Crystal; System; Theory; Remark; Result
P21/c monoclinic phase of HfO2 with Ti dopants occupying 12.5% of cation sites; epitaxially strained to the (001) plane of the polar phase at -2% biaxial strain, in its own lowest-energy orientation, single Hf28Ti4O64 SQS; r2SCAN; not checked against measurements; theoretical band gap E_g (counting any defect levels) 3.43 eV
layered hexagonal phase of AlN with a neodymium cation fraction of 8.33%, constrained to stay flat; zero pressure, one Al44Nd4N48 SQS; r2SCAN; "the same calculation in HSE06 missed its lab check; 4f levels left out"; theoretical band gap E_g (counting any defect levels) 2.86 eV
polar orthorhombic (Pca2_1) ZrO2, Sn on 3.12% of cation sites, uncompensated O vacancies on 3.12% of O sites; zero pressure, one Zr31SnO62 SQS; HSE06 on r2SCAN+rVV10 geometries; not checked against measurements; theoretical band gap E_g (counting any defect levels) 2.28 eV
HfO2 in the monoclinic P21/c phase; film constrained in plane to the (101) net of the polar phase, biaxially strained by +2%, in its own energetically favored orientation; HSE06 on r2SCAN+rVV10 geometries; not checked against measurements; theoretical band gap E_g 6.04 eV
monoclinic (P21/c) HfO2 with Mg on 3.12% of the cation sites and compensating vacancies on 1.56% of the O sites; clamped to the polar phase's (111) plane at -2% biaxial strain, in its own lowest orientation, one quasi-random Hf31MgO63 cell; PBEsol; "not checked against measurements; the monoclinic phase is strongly distorted"; theoretical band gap E_g (counting any defect levels) 4.03 eV
wurtzite-structure GaN with 50% of its cation sites occupied by Sc; zero pressure, one Ga24Sc24N48 SQS; HSE06 on r2SCAN+rVV10 geometries; this method missed its lab check; theoretical band gap E_g (counting any defect levels) 3.85 eV
tetragonal (P42/nmc) ZrO2 with Ti on 12.5% of the cation sites; clamped to the polar phase's (111) plane at 0% biaxial strain, in its own lowest orientation, one quasi-random Zr28Ti4O64 cell; r2SCAN+rVV10; "not checked against measurements; the tetragonal cell is distorted, and is tetragonal only on average"; theoretical band gap E_g (counting any defect levels) 3.58 eV
Bi-doped tetragonal (P42/nmc) ZrO2 with Bi on 6.25% of cation sites and compensating vacancies on 1.56% of O sites; zero pressure, one Zr30Bi2O63 SQS; HSE06; "not checked against measurements; the tetragonal cell is distorted, and is tetragonal only on average"; theoretical band gap E_g (counting any defect levels) 4.58 eV
Al0.75Sc0.25N:Ca (layered hexagonal, planarity enforced, Ca = 6.25% of cations, compensating V_N = 2.08% of N sites); zero pressure, one Al33Sc12Ca3N47 SQS; LDA; the same calculation in HSE06 missed its lab check; theoretical band gap E_g (counting any defect levels) 1.34 eV
ZrO2:(La,F) in the polar Pca2₁ phase, 12.5% cation-site La and 6.25% anion-site F; zero pressure, one Zr28La4O60F4 SQS; HSE06 on r2SCAN+rVV10 geometries; not checked against measurements; theoretical band gap E_g (counting any defect levels) 5.45 eV
Y/Ta co-doped tetragonal HfO2 (P42/nmc) with 12.5% Y and 12.5% Ta on the cation sites; zero pressure, one Hf24Y4Ta4O64 SQS; HSE06 on r2SCAN+rVV10 geometries; not checked against measurements; theoretical band gap E_g (counting any defect levels) 5.41 eV
layered hexagonal phase of AlN containing zinc at 8.33% and silicon at 8.33% of the cation sites, constrained to stay flat; ε_xx = ε_yy = +1% referred to the wurtzite phase's (0001) plane, one SQS realization, Al40Zn4Si4N48; LDA; the same calculation in HSE06 missed its lab check; theoretical band gap E_g (counting any defect levels) 3.30 eV
P42/nmc Hf0.5Zr0.5O2 containing 3.12 cation% Al, 3.12 cation% Sc and compensating vacancies on 1.56% of O sites; zero pressure, one Hf15Zr15AlScO63 SQS; PBEsol; "not checked against measurements; the tetragonal cell is distorted, and is tetragonal only on average"; theoretical band gap E_g (counting any defect levels) 4.02 eV
w-AlN with 12.5% Si and 4.17% compensating vacancies on the cation sublattice; zero pressure, one Al40Si6N48 SQS; HSE06 on r2SCAN+rVV10 geometries; this method missed its lab check; theoretical band gap E_g (counting any defect levels) 4.19 eV
rock-salt AlN co-doped with 25 at.% Zn and 12.5 at.% Ta (cation basis); zero pressure, one Al30Zn12Ta6N48 SQS; HSE06 on r2SCAN+rVV10 geometries; this method missed its lab check; theoretical band gap E_g (counting any defect levels) 2.03 eV
polar orthorhombic (Pca21) Hf0.5Zr0.5O2 with Sc on 12.5% of the cation sites and Nb on 12.5% of the cation sites; stress-free, one quasi-random Hf12Zr12Sc4Nb4O64 cell; HSE06; not checked against measurements; theoretical band gap E_g (counting any defect levels) 4.67 eV